First-principles data

PET-OMAD-S (machine-learned potential) predicts that the (1 0 1) surface of TaRu₃Ge₂ (P4/mmm) (11.4 Å thick layer) has a surface formation energy of 2.10 J/m2.
r2SCAN predicts that the (010) surface of BaPtZn3 (Cmc21) (6.0 Å film) has a surface formation energy of 0.62 J/m2.
PBEsol gives the (11-20) surface of ordered Mg₀.₅Cd₀.₅Se (R-3m) (5.9 Å thick layer) a surface formation energy of 0.79 J/m2.
r2SCAN+rVV10 gives the (1 0 1) surface of Ti₃FeIr₂ (P4/mmm) (8.4 Å thick layer) a surface formation energy of 3.06 J/m2.
HSE06 gives the (1 0 0) surface of Nb₃Ru (Immm) (9.6 Å thick layer) (remark: doubtful: it includes the strain energy of another functional's geometry) a surface formation energy of 2.97 J/m2.
HSE06 gives the (0 1 0) surface of PtNiGe₂ (P2₁/m) (9.0 Å thick layer) (remark: doubtful: it includes the strain energy of another functional's geometry) a surface formation energy of 1.50 J/m2.
r2SCAN+SOC gives the (1 0 0) surface of La₃Cu (Pnma) (7.0 Å thick layer) (remark: doubtful: it includes the strain energy of another functional's geometry) a surface formation energy of 0.86 J/m2.
HISS predicts that the (0 0 1) surface of anti-B-sesquioxide-type magnesium nitride (10.6 Å thick layer) (remark: doubtful: it includes the strain energy of another functional's geometry) has a surface formation energy of 2.46 J/m2.
PET-OMAD-S (machine-learned potential) predicts that the (1 0 0) surface of MoAl (P4/nmm) (6.4 Å thick layer) has a surface formation energy of 2.69 J/m2.
PET-OMAD-S (machine-learned potential) predicts that the (1 0 0) surface of ScAlGe (C2/m) (8.2 Å thick layer) has a surface formation energy of 1.08 J/m2.
r2SCAN predicts that the (0 1 0) surface of Pd₃NiZn₂ (Cmmm) (19.0 Å thick layer) (remark: doubtful) has a surface formation energy of 1.49 J/m2.
r2SCAN+D4 predicts that the (0 0 1) surface of α-NaHg (10.3 Å thick layer) (remark: doubtful: it includes the strain energy of another functional's geometry) has a surface formation energy of 0.37 J/m2.
r2SCAN predicts that the (1 0 0) surface of Sc₂Zn₂Al (P4/mbm) (13.4 Å thick layer) has a surface formation energy of 1.54 J/m2.
r2SCAN+SOC predicts that the (1 0 0) surface of UBN (Cmcm) (7.1 Å thick layer) (remark: doubtful: it includes the strain energy of another functional's geometry) has a surface formation energy of 2.61 J/m2.
rVV10 gives the (110) surface of Nb2RhAu2 (Immm) (9.3 Å film) (remark: doubtful: it includes the strain energy of another functional's geometry) a surface formation energy of 1.72 J/m2.
r2SCAN+SOC predicts that the (010) surface of Ta10Nb3 (P-1) (10.8 Å film) (remark: doubtful: it includes the strain energy of another functional's geometry) has a surface formation energy of 2.87 J/m2.
PET-OMat-S (machine-learned potential) predicts that the (1 0 0) surface of YbNi₂Ge₂ (I4/mmm) (6.0 Å thick layer) has a surface formation energy of 1.42 J/m2.
PBEsol gives the (1 1 0) surface of Ag₄Cu (Pmmm) (6.8 Å thick layer) a surface formation energy of 1.07 J/m2.
r2SCAN gives the (10-10) surface of Zr2Pd4ZnAl (P-3m1) (3.7 Å film) a surface formation energy of 2.11 J/m2.
HSE06 predicts that the (1 1 0) surface of RuNi₄ (I4/m) (4.0 Å thick layer) (remark: doubtful: it includes the strain energy of another functional's geometry) has a surface formation energy of 2.50 J/m2.
HSE06 gives the (010) surface of GaAl4PAs4 (Cm) (6.0 Å film) a surface formation energy of 0.88 J/m2.
HSE06 predicts that the (0 0 1) surface of Fe₄PdNi₇ (P-1) (18.4 Å thick layer) (remark: doubtful: it includes the strain energy of another functional's geometry) has a surface formation energy of 1.95 J/m2.
BEEF-vdW predicts that the (1 1 0) surface of RhPdZnAl (P4mm) (6.4 Å thick layer) (remark: doubtful: it includes the strain energy of another functional's geometry) has a surface formation energy of 1.49 J/m2.
HSE06 gives the (0 0 1) surface of Ru₄Ni (Immm) (13.1 Å thick layer) (remark: doubtful: it includes the strain energy of another functional's geometry) a surface formation energy of 2.81 J/m2.